When an In atom (bonded to 6 O; 3.67 Å from the defect) at an O vacancy (charge +2; the missing O was bonded to 3 In and 1 Zn; nearest metals In at 2.1 Å, Zn at 2.2 Å, In at 2.4 Å, In at 2.9 Å and Ga at 3.0 Å) in amorphous-phase InGaZnO<sub>4</sub> is calculated with r2SCAN meta-GGA (remark: not checked against measurements; a learned potential made the glass; without the cell's charged background, about 0.2 eV higher per unit of positive charge; with the core hole its sign may differ), the In 1s binding energy shift in the initial-state approximation, relative to the In mean in the pristine film is 0.33 eV and the In 1s binding energy shift in the initial-state approximation, relative to the same atom without the defect is 0.44 eV.